Simulation summary

formula	symmetry	case	theory	remark	result
MgO	-	P_O defect, net spin 1 μB at charge +2 and 2 μB at charge +1	HSE06 + one-dimensional multiphonon theory	one charge is never the lowest (negative U); a lower electronic state was found; one vibration describes it poorly; such values missed their lab check badly, and real capture can be far faster	hole trapping cross-section at 300 K, direct multiphonon mechanism, trap charge +1 before capture 4.7e-17 cm²; hole trapping cross-section at 150 K, direct multiphonon mechanism, trap charge +1 before capture 6.6e-18 cm²; hole trapping cross-section at 450 K, direct multiphonon mechanism, trap charge +1 before capture 1.1e-16 cm²; hole capture coefficient Cp at 300 K by direct multiphonon capture, initial charge state +1 3.6e-10 cm³/s; activation energy of the hole capture cross section near 300 K for charge state +1 0.06 eV
alpha-quartz SiO2	P3221	Se on O's site, net spin 1 μB at charge -1 and 0 μB at charge -2, in a metastable form at charge -1	r²SCAN + one-dimensional multiphonon theory with HSE06 coupling	one charge is never the lowest (negative U); the repulsion is overstated; such values missed their lab check badly, and real capture can be far faster	direct NMP electron capture cross section, 300 K, charge state -1 4.5e-23 cm²
GaN	-	Ru_Ga defect, net spin 0 μB at charge +1 and 1 μB at charge 0	HSE06 + one-dimensional multiphonon theory	from an extrapolated curve; other routes probably dominate; such values missed their lab check badly, and real capture can be far faster	direct NMP electron capture cross section, 300 K, charge state +1 4.8e-16 cm²; direct NMP electron capture cross section, 150 K, charge state +1 9.7e-16 cm²; direct NMP electron capture cross section, 450 K, charge state +1 3.1e-16 cm²; direct multiphonon rate coefficient for electron capture at T = 300 K into the defect with initial charge q = +1 1.3e-08 cm³/s; activation energy of the electron capture cross-section near 300 K, charge state +1 -0.03 eV
Si	-	(Ga_Si + V_Si) complex, net spin 0 μB at charge +1 and 1 μB at charge 0	HSE06 + one-dimensional multiphonon theory	such values missed their lab check badly, and real capture can be far faster	hole trapping cross-section at 300 K, direct multiphonon mechanism, trap charge 0 before capture 2.3e-14 cm²; hole trapping cross-section at 150 K, direct multiphonon mechanism, trap charge 0 before capture 1.7e-14 cm²; hole trapping cross-section at 450 K, direct multiphonon mechanism, trap charge 0 before capture 2.5e-14 cm²; hole capture coefficient Cp at 300 K by direct multiphonon capture, initial charge state 0 3.6e-07 cm³/s; activation energy of the hole capture cross section near 300 K for charge state 0 0.01 eV
monoclinic HfO2	P21/c	N on O's site, on the O site with 3 Hf neighbours at a mean 2.08 Å, net spin 1 μB at charge +2 and 0 μB at charge +1, in a metastable form at charge +2	HISS + one-dimensional multiphonon theory with HSE06 coupling	one charge is never the lowest (negative U); the host also self-traps holes; such values missed their lab check badly, and real capture can be far faster	hole trapping cross-section at 300 K, direct multiphonon mechanism, trap charge +1 before capture 1.7e-18 cm²
beta-Si3N4	P63/m	Fe on Si's site, net spin 4 μB at charge 0 and 5 μB at charge -1	DD-r²SCAN + one-dimensional multiphonon theory with HSE06 coupling	the spin is unsure; may be a broken-symmetry spin state; from an extrapolated curve; near or past the s-wave limit, so it only shows fast capture; such values missed their lab check badly, and real capture can be far faster	hole trapping cross-section at 300 K, direct multiphonon mechanism, trap charge -1 before capture 2.6e-14 cm²
Ge	-	(V_Ge + H_i) complex, net spin 1 μB at charge 0 and 0 μB at charge -1	HISS + one-dimensional multiphonon theory with HSE06 coupling	the spin is unsure; a lower electronic state was found; from an extrapolated curve; near or past the s-wave limit, so it only shows fast capture; such values missed their lab check badly, and real capture can be far faster	hole trapping cross-section at 300 K, direct multiphonon mechanism, trap charge -1 before capture 5.8e-14 cm²
hexagonal La2O3	P-3m1	Zr_La defect, net spin 1 μB at charge 0 and 0 μB at charge -1	r²SCAN + one-dimensional multiphonon theory with HSE06 coupling	such values missed their lab check badly, and real capture can be far faster	direct NMP electron capture cross section, 300 K, charge state 0 2.2e-15 cm²
beta-Ga2O3	C2/m	C_O defect, on the O site with 4 Ga neighbours at a mean 2.01 Å, net spin 1 μB at charge -1 and 0 μB at charge -2, in a metastable form at charge -1	r²SCAN + one-dimensional multiphonon theory with HSE06 coupling	other routes probably dominate; such values missed their lab check badly, and real capture can be far faster	direct NMP electron capture cross section, 300 K, charge state -1 1e-21 cm²
4H-SiC	-	Co_Si defect, on the hexagonal site of Si, net spin 4 μB at charge -1 and 3 μB at charge -2	HISS + one-dimensional multiphonon theory with HSE06 coupling	the spin is unsure; from an extrapolated curve; other routes probably dominate; such values missed their lab check badly, and real capture can be far faster	hole trapping cross-section at 300 K, direct multiphonon mechanism, trap charge -2 before capture 1.4e-24 cm²
zinc-blende SiGe	F-43m	Pd_Si defect, an ordered alloy, net spin 1 μB at charge +1 and 0 μB at charge 0	r²SCAN + one-dimensional multiphonon theory with HSE06 coupling	the same atoms are lower as another defect; the spin is unsure; from an extrapolated curve; near or past the s-wave limit, so it only shows fast capture; such values missed their lab check badly, and real capture can be far faster	hole trapping cross-section at 300 K, direct multiphonon mechanism, trap charge 0 before capture 1e-13 cm²
monoclinic ZrO2	P21/c	Os on Zr's site, net spin 0 μB at charge -2 and 1 μB at charge -3, in a metastable form at charge -2	HSE06 + one-dimensional multiphonon theory	a lower electronic state was found; one charge is never the lowest (negative U); such values missed their lab check badly, and real capture can be far faster	direct NMP electron capture cross section, 300 K, charge state -2 1.5e-19 cm²; direct NMP electron capture cross section, 150 K, charge state -2 5.3e-21 cm²; direct NMP electron capture cross section, 450 K, charge state -2 9.3e-19 cm²; direct multiphonon rate coefficient for electron capture at T = 300 K into the defect with initial charge q = -2 1e-12 cm³/s; activation energy of the electron capture cross-section near 300 K, charge state -2 0.12 eV
InGaZnO4	P2/m	Co_Ga defect, with its cations ordered, net spin 3 μB at charge +1 and 4 μB at charge 0	r²SCAN + one-dimensional multiphonon theory with HSE06 coupling	the spin is unsure; a lower electronic state was found; other routes probably dominate; such values missed their lab check badly, and real capture can be far faster	direct NMP electron capture cross section, 300 K, charge state +1 4.1e-18 cm²; hole trapping cross-section at 300 K, direct multiphonon mechanism, trap charge 0 before capture 4.7e-18 cm²
α-Al2O3	-	Br_O defect, net spin 1 μB at charge 0 and 0 μB at charge -1	HISS + one-dimensional multiphonon theory with HSE06 coupling	one charge is never the lowest (negative U); near or past the s-wave limit, so it only shows fast capture; such values missed their lab check badly, and real capture can be far faster	direct NMP electron capture cross section, 300 K, charge state 0 9.2e-14 cm²
InP	-	Ga_P defect, net spin 2 μB at charge +2 and 3 μB at charge +1	DD-r²SCAN + one-dimensional multiphonon theory with HSE06 coupling	one charge is never the lowest (negative U); the same atoms are lower as another defect; the spin is unsure; from an extrapolated curve; other routes probably dominate; such values missed their lab check badly, and real capture can be far faster	direct NMP electron capture cross section, 300 K, charge state +2 5.3e-18 cm²
bixbyite In2O3	-	Ni_In defect, on the In site with 6 O neighbours at a mean 2.18 Å, net spin 1 μB at charge 0 and 2 μB at charge -1	HISS + one-dimensional multiphonon theory with HSE06 coupling	the host also self-traps holes; from an extrapolated curve; near or past the s-wave limit, so it only shows fast capture; such values missed their lab check badly, and real capture can be far faster	hole trapping cross-section at 300 K, direct multiphonon mechanism, trap charge -1 before capture 2.5e-14 cm²
GaAs	-	Ru_Ga defect, net spin 0 μB at charge +1 and 1 μB at charge 0	HISS + one-dimensional multiphonon theory with HSE06 coupling	other routes probably dominate; such values missed their lab check badly, and real capture can be far faster	hole trapping cross-section at 300 K, direct multiphonon mechanism, trap charge 0 before capture 4.8e-18 cm²
sinoite (Si2N2O)	-	V_Si defect, net spin 1 μB at charge +1 and 0 μB at charge 0	HSE06 + one-dimensional multiphonon theory	near or past the s-wave limit, so it only shows fast capture; such values missed their lab check badly, and real capture can be far faster	hole trapping cross-section at 300 K, direct multiphonon mechanism, trap charge 0 before capture 1.7e-14 cm²; hole trapping cross-section at 150 K, direct multiphonon mechanism, trap charge 0 before capture 2.2e-14 cm²; hole trapping cross-section at 450 K, direct multiphonon mechanism, trap charge 0 before capture 1.4e-14 cm²; hole capture coefficient Cp at 300 K by direct multiphonon capture, initial charge state 0 1.3e-07 cm³/s; activation energy of the hole capture cross section near 300 K for charge state 0 -0.01 eV